First-principles data

We ran PET-MAD-S 1.6 (machine-learned potential) on Fr<sub>2</sub>BaPbF<sub>6</sub> (R3, #146) (remark: doubtful) and found that its energy of mixing from FrPbF3 and FrBaF3 in the R3c structure is 5.065 meV/atom.